Simulation summary

Q: What does BEEF-vdW give for orthorhombic Cu5Ag (Pmmm, no. 47)?
A: The D(E) averaged from about 0.2 eV below to about 0.2 eV above EF is 0.293 states/eV per atom.

Task: estimate the r2SCAN result for cubic IrNbTaTi (F-43m, no. 216) ((001) biaxial strain, ε∥ = -1.5%, ε⊥ = 0).
Answer: D(E) averaged from about 0.2 eV below to about 0.2 eV above EF 0.716 states/eV per atom, average Fermi velocity 3.734 10⁵ m/s, E_strain 11.74 meV atom⁻¹ and mean in-plane stress σ∥ (positive = tensile) -8.185 GPa

Q: What does BEEF-vdW give for monoclinic TcLiCl6 (C2/m, no. 12)?
A: The D(E) averaged from about 0.2 eV below to about 0.2 eV above EF is 1.462 states/eV per atom.

Q: What does LDA give for tetragonal HfPS (P4/nmm, no. 129)?
A: The D(E) averaged from about 0.2 eV below to about 0.2 eV above EF is 0.275 states/eV per atom.

Q: What does PBEsol+SOC give for Fe2Co3Si (P-3m1)?
A: The D(E) averaged from about 0.2 eV below to about 0.2 eV above EF is 0.923 states/eV per atom, the maximum local spin moment is 2.751 Bohr magnetons and the maximum absolute local orbital moment is 0.063 Bohr magnetons.

Q: What does r2SCAN+SOC give for orthorhombic V2Hf2CN2 (Imm2, no. 44)?
A: The D(E) averaged from about 0.2 eV below to about 0.2 eV above EF is 0.535 states/eV per atom.

Task: estimate the LAK result for Rh2InSn (P4/mmm).
Answer: D(E) averaged from about 0.2 eV below to about 0.2 eV above EF 0.499 states/eV per atom

Task: estimate the PBEsol result for Ba3Y (Pmm2).
Answer: D(E) averaged from about 0.2 eV below to about 0.2 eV above EF 1.650 states/eV per atom, direction-averaged Drude plasma frequency 2.432 eV and direction-averaged ρλ 23.79 10⁻¹⁶ Ω m²

Task: estimate the rSCAN result for tetragonal Mo4W2TaAg (P4/mmm, no. 123).
Answer: D(E) averaged from about 0.2 eV below to about 0.2 eV above EF 0.660 states/eV per atom

Q: What does HSE06 give for tetragonal SnZn4S5 (I4/mmm, no. 139)?
A: The D(E) averaged from about 0.2 eV below to about 0.2 eV above EF is 0.107 states/eV per atom.

Task: estimate the r2SCAN result for monoclinic MoZrS4 (Pm, no. 6) ((001) biaxial strain, ε∥ = +3%, ε⊥ = 0).
Answer: D(E) averaged from about 0.2 eV below to about 0.2 eV above EF 0.634 states/eV per atom

Task: estimate the PBEsol result for trigonal Si2CGe (P3m1, no. 156) (+1.6% biaxial strain parallel to (0001)).
Answer: D(E) averaged from about 0.2 eV below to about 0.2 eV above EF 0.237 states/eV per atom, average Fermi velocity 4.893 10⁵ m/s, Drude plasma frequency for light polarized along c 1.980 eV, direction-averaged ρλ 24.25 10⁻¹⁶ Ω m², product of resistivity and electron mean free path in the ab plane 18.56 10⁻¹⁶ Ω m² and (ρλ)_c 62.63 10⁻¹⁶ Ω m²

Q: What does MS1 give for half-Heusler CoNbSb (F-43m)?
A: The D(E) averaged from about 0.2 eV below to about 0.2 eV above EF is 1.258 states/eV per atom and the average Fermi velocity is 2.539 10⁵ m/s.

Q: What does BLYP give for hexagonal AlAuNiZr (P-6m2, no. 187)?
A: The D(E) averaged from about 0.2 eV below to about 0.2 eV above EF is 0.498 states/eV per atom.

Q: What does LDA give for Ta2NbWO6 (R3)?
A: The D(E) averaged from about 0.2 eV below to about 0.2 eV above EF is 0.591 states/eV per atom.

Q: What does WC give for cubic LaAg (Pm-3m, no. 221) (constrained to the MgLa lattice)?
A: The D(E) averaged from about 0.2 eV below to about 0.2 eV above EF is 1.108 states/eV per atom and the average Fermi velocity is 4.227 10⁵ m/s.

Q: What does PBEsol give for tetragonal BaMgSi (P4/nmm, no. 129)?
A: The D(E) averaged from about 0.2 eV below to about 0.2 eV above EF is 0.776 states/eV per atom.

Task: estimate the rVV10 result for cubic Cu3Ta (Pm-3m, no. 221) (constrained to the VCu3 lattice).
Answer: D(E) averaged from about 0.2 eV below to about 0.2 eV above EF 1.452 states/eV per atom and average Fermi velocity 2.439 10⁵ m/s

Q: What does HSE06+D3(BJ) give for trigonal Hf3S2Se2Te2 (P3m1, no. 156) (-1.5% biaxial strain parallel to (0001))?
A: The D(E) averaged from about 0.2 eV below to about 0.2 eV above EF is 0.162 states/eV per atom, the E_strain is 4.693 meV atom⁻¹ and the mean in-plane stress σ∥ (positive = tensile) is -2.056 GPa.

Task: estimate the rVV10 result for monoclinic Zr2SSe2Te (Cm, no. 8) ([010] axis strained uniaxially by -0.5%).
Answer: D(E) averaged from about 0.2 eV below to about 0.2 eV above EF 0.114 states/eV per atom, E_strain 0.212 meV atom⁻¹ and uniaxial stress (tension positive) -0.410 GPa

Q: What does LDA give for Nb5W (C2/m)?
A: The D(E) averaged from about 0.2 eV below to about 0.2 eV above EF is 1.159 states/eV per atom.

Q: What does WC give for trigonal MoSi2C3 (P3m1, no. 156)?
A: The D(E) averaged from about 0.2 eV below to about 0.2 eV above EF is 0.242 states/eV per atom.

Q: What does HSE06 give for trigonal GeSiC (P3m1, no. 156) (6 GPa)?
A: The D(E) averaged from about 0.2 eV below to about 0.2 eV above EF is 0.148 states/eV per atom.

Q: What does r2SCAN give for hexagonal PtRhTi2Si2 (P-6m2, no. 187)?
A: The D(E) averaged from about 0.2 eV below to about 0.2 eV above EF is 0.630 states/eV per atom, the Voigt–Reuss–Hill shear modulus is 65.69 GPa, the polycrystalline Young's modulus (Hill) is 177.6 GPa, the C11 is 354.5 GPa, the C12 is 177.2 GPa and the C13 is 134.1 GPa.

Q: What does r2SCAN+D3(BJ) give for Y2In2S (R-3m) (+2% biaxial strain in the (0001) plane, other dimensions held)?
A: The D(E) averaged from about 0.2 eV below to about 0.2 eV above EF is 0.592 states/eV per atom, the E_strain is 7.571 meV atom⁻¹ and the mean in-plane stress σ∥ (positive = tensile) is 2.216 GPa.

Q: What does r2SCAN+SOC give for TiO (P-62m)?
A: The D(E) averaged from about 0.2 eV below to about 0.2 eV above EF is 0.110 states/eV per atom.

Task: estimate the HSE06 result for NbAuAl2 (P4/mmm).
Answer: D(E) averaged from about 0.2 eV below to about 0.2 eV above EF 0.278 states/eV per atom, average Fermi velocity 6.070 10⁵ m/s, Voigt–Reuss–Hill shear modulus 46.15 GPa, polycrystalline Young's modulus (Hill) 125.4 GPa, C11 261.2 GPa and C12 74.46 GPa

Task: estimate the rev-vdW-DF2 result for orthorhombic Zn3Mo (Pmm2, no. 25).
Answer: D(E) averaged from about 0.2 eV below to about 0.2 eV above EF 0.377 states/eV per atom and average Fermi velocity 4.429 10⁵ m/s

Q: What does mBEEF give for tetragonal CrV3 (P4/mmm, no. 123)?
A: The D(E) averaged from about 0.2 eV below to about 0.2 eV above EF is 1.419 states/eV per atom and the average Fermi velocity is 3.711 10⁵ m/s.

Task: estimate the r2SCAN+D3(BJ)+SOC result for orthorhombic InPt2Mg (Cmcm, no. 63).
Answer: D(E) averaged from about 0.2 eV below to about 0.2 eV above EF 0.245 states/eV per atom

Q: What does LAK give for tetragonal Pd2SrP4 (I4/mmm, no. 139)?
A: The D(E) averaged from about 0.2 eV below to about 0.2 eV above EF is 0.145 states/eV per atom.

Task: estimate the PBEsol result for cubic RaRbF6 (Pm-3, no. 200) ([001] axis strained uniaxially by -1%).
Answer: D(E) averaged from about 0.2 eV below to about 0.2 eV above EF 1.370 states/eV per atom, E_strain 0.134 meV atom⁻¹ and uniaxial stress (tension positive) -0.315 GPa